| crystal | space group | system | theory | remark | result |
|---|---|---|---|---|---|
| Cs2RuO2Cl4 | I4/mmm | (100) surface, 14.5 Å film | DFT (r2SCAN) | - | calculated lowest direct band-gap energy E_dir 1.434 eV |
| (110)-oriented tetragonal AgPdZr4 surface | P4/mmm | 9.3 Å thick film | hybrid DFT (HSE06) | doubtful: it includes the strain energy of another functional's geometry | surface energy per unit area 1.8 J/m2 |
| tetragonal AgTe8V4 | I-4m2 | neutral Te vacancy (Vac_Te) (4-fold site), calculated in a cell of 26 atoms | PBEsol+DMFT | - | largest screened d-shell local moment in the paramagnetic phase 1.837 μ_B; highest instantaneous on-site magnetic moment of the d electrons 2.486 μ_B |
| Ti2VO6 | Pnnm | (100) surface, 4.7 Å film | CHGNet 0.3.0 (machine-learned potential) | - | surface energy per unit area 0.5 J/m2 |
| monoclinic CLaO | C2/m | - | HSE06+D3(BJ) | - | calculated VBM–CBM gap 4.4 eV |
| (100)-oriented tetragonal Na2O4RbSb surface | I-42m | 11.9 Å thick film | hybrid DFT (HSE06) | - | CBM depth below vacuum 3.2 eV |
| CuInO3 | R3m | - | r2SCAN+D4 | - | ΔH_f -1.2 eV per atom |
| hexagonal CaS2Y | P63/mmc | - | SevenNet-0 (machine-learned potential) | - | bulk modulus 68 GPa |